First-principles data

With r²SCAN+rVV10, we obtain for a surface Ru atom (bonded to 9 Ru, and to N of the adsorbate; 0.1 Å above the adsorbate-free surface's top heavy atom; one of 4 alike) beside reacted Ta(NMe2)5 (split into C8H24N4Ta (on Ru) and C2H6N (on Ru)) on clean (0001) surface of ruthenium (surface coverage 0.99 nm⁻²) (remark: other products may be lower) a smallest bond length d(Ru–Ru) of 2.65 Å, a Ru-Ru bond length (max) of 2.77 Å and a Ru(surface)-N(adsorbate) bond distance of 2.25 Å.